{"compound": "magnesium antimonate (MgSb2O6)", "space_group": "No. 113", "method": "MACE-MPA-0 (machine-learned potential)", "incompressibility [GPa]": 142}
{"compound": "Fe3PtCo", "space_group": "No. 99", "method": "MACE-MPA-0 (machine-learned potential)", "incompressibility [GPa]": 199}
{"compound": "BaSrRu2O6", "space_group": "No. 38", "method": "MACE-MPA-0 (machine-learned potential)", "incompressibility [GPa]": 144}
{"compound": "PdIn", "space_group": "No. 221", "method": "SevenNet-0 (machine-learned potential)", "incompressibility [GPa]": 117}
{"compound": "Fe", "space_group": "Fm-3m", "method": "PET-OMat-S (machine-learned potential)", "incompressibility [GPa]": 108, "measured": "Fe (α (bcc), Im-3m): bulk modulus 167 GPa (300 K)"}
{"compound": "LaSbTi2O6", "space_group": "No. 146", "method": "PET-OMat-S (machine-learned potential)", "incompressibility [GPa]": 102}
{"compound": "ordered Sn0.75Si0.25O2", "space_group": "No. 148", "method": "rigid-ion Morse (force field)", "incompressibility [GPa]": 248}
{"compound": "TiNiSi2", "space_group": "No. 123", "method": "PBEsol", "incompressibility [GPa]": 171}